{"compound": "As vacancy near the interface of pseudomorphic In₀.₅Al₀.₅As on In₀.₅Ga₀.₅As(001)", "system": "0.7 Å into the In0.5Ga0.5As from interface 1, at a site bonded to 1 Al + 1 Ga + 2 In", "method": "HSE06", "remark": "one site in one model", "total spin magnetization in charge state +3 [Bohr magnetons]": 0.00, "smallest In-In interatomic distance across the vacant site (charge state +3) [angstrom]": 4.99}
{"compound": "clean rutile TiO₂(110) slab", "system": "ordered monolayer of the amine C12H27N (R-NH2 → RNH2*, R = dodecyl), 5.23 molecules/nm², 2 per cell", "method": "optB88-vdW on rev-vdW-DF2 geometries", "remark": "not checked against measurements; sensitive to the slab's thickness; not every molecule is bonded to the surface", "reaction energy per molecule relative to the uncoated surface and gas-phase molecules (negative = favorable) [eV]": -2.39}
{"compound": "cristobalite-like GeSe2", "space_group": "I-42d", "system": "Bi on Ge's site", "method": "DD-RSH-CAM", "remark": "this method missed its lab check", "most positive stable charge state [e]": 1, "minimum stable charge state [e]": -1}
{"compound": "NF3 adsorbed on Si(111), with one Cl on each top Si atom", "system": "coverage 0.87 per nm², intact", "method": "r2SCAN+rVV10", "surface deformation energy [eV]": 0.00, "deformation energy of the adsorbate [eV]": 0.00, "ΔE_int of the deformed adsorbate and slab [eV]": -0.15, "nonlocal dispersion contribution to the adsorption energy [eV]": -0.10, "zero-point energy change upon adsorption (ΔZPE) [eV]": 0.01, "highest harmonic wavenumber of the adsorbate [cm^-1]": 1045}